First-principles data

DFT-PBE gives intermetallic RhAl$_{3}$ in Pm$\bar{3}$m, #221 (remark: without LO-TO splitting) a highest phonon wavenumber at q = 0 (without LO–TO splitting) of 356 cm^-1.
DFT-r2SCAN predicts that CuPt-ordered In$_{2}$SbAs (+2.4% biaxial strain in (0001), no Poisson relaxation) (remark: doubtful) has an electronic DOS in a window of about ±0.2 eV centered on the Fermi energy of 0.021 states/eV per atom.
DFT-PBE gives the yttrium nickel boride Y$_{5}$Ni$_{15}$B$_{4}$ in P4/mmm, #123 an enthalpy of formation of -0.41 eV/atom.
Tersoff (force field) predicts that SiGe in P-6m2 (-2% uniaxial strain along [11-20]) has a minimum optical phonon frequency ω$_{min}$ at the Γ point (imaginary modes negative) of 125.9 cm^-1.
DFT-PBEsol predicts that the zinc silver bismuth oxide Zn$_{2}$AgBiO$_{4}$ in Pmc2$_{1}$, #26 (+4.5% biaxial strain in (001), no Poisson relaxation) has an average nearest-neighbor distance ⟨d$_{NN}$⟩ of 2.072 angstrom, a distance from oxygen to the closest atom in its first coordination shell of 2.032 angstrom and a distance from O to its farthest first-shell neighbor of 2.185 angstrom.
PET-MAD-S 1.6 (machine-learned potential) predicts that the niobium sulfide Nb$_{2}$S$_{5}$ in Cmmm, #65 has a volume of 24.9 Å^3/atom.
PET-MAD-S 1.6 (machine-learned potential) gives the tin cadmium fluoride SnCd$_{2}$F$_{6}$ in Cmcm, #63 a G$_{VRH}$ of 27.36 GPa, a modulus of elasticity (Hill average) of 75.09 GPa, a frequency of the highest optical mode at Γ in the computed cell of 369.1 cm^-1, a relative energy E$_{rel}$ (reference: I4/mmm ordering) of -1.497 meV/atom, a Poisson's ratio (Voigt–Reuss–Hill average) of 0.372 and a longitudinal wave velocity of the polycrystalline aggregate of 4.720 km/s.
MACE-MPA-0 (machine-learned potential) predicts that B$_{2}$NP in P3m1, #156 (uniaxial strain ∥ [1$\bar{1}$00]: +1%, transverse dimensions constant) has a strain energy of 0.777 meV/atom and a tension-positive uniaxial stress of 2.759 GPa.
MACE-MPA-0+D3(BJ) (machine-learned potential) predicts that the magnesium cadmium zinc sulfide MgCdZn$_{2}$S$_{4}$ in Pm, #6 has a G$_{VRH}$ of 23.00 GPa and a modulus of elasticity (Hill average) of 62.08 GPa.
HSE06@PBE gives the strontium aluminum hafnium oxide SrAl$_{6}$HfO$_{12}$ in C2, #5 (ε$_{biax}$ = +1.5% in the (001) plane) a calculated band gap of 5.11 eV.
MACE-MPA-0 (machine-learned potential) predicts that intermetallic CuPtMn$_{2}$ in F$\bar{4}$3m, #216 (remark: not the ground state) has a volume of 13.8 Å^3/atom.
DFT (LDA) predicts that the hafnium zirconium nitride HfZrN$_{2}$ in P4/mmm, #123 has a Debye temperature from elastic constants of 587.5 K.
AM05 gives LaTeCl in P4/nmm a calculated direct band gap of 0.567 eV.
DFT-PBEsol gives TaK$_{2}$AsO$_{6}$ in Fm$\bar{3}$m, #225 a volume of 11.4 Å^3/atom.
DFT (LDA) predicts that Pt$_{6}$Pd$_{2}$GeSi$_{7}$ in Pm, #6 (remark: doubtful: it includes the strain energy of another functional's geometry) has an enthalpy of formation of -0.68 eV/atom.
DFT-r2SCAN gives VNbTa$_{2}$Ti$_{2}$C$_{6}$ in Amm2, #38 a calculated band gap of 0.00 eV.